## Rb2SiBrI5 (I4mm, #107)
B3LYP results
calculated energy band gap: 1.26 eV

## SiWO5 (I4mm, #107), lattice fixed to that of GeWO5
r2SCAN results
calculated energy band gap: 1.81 eV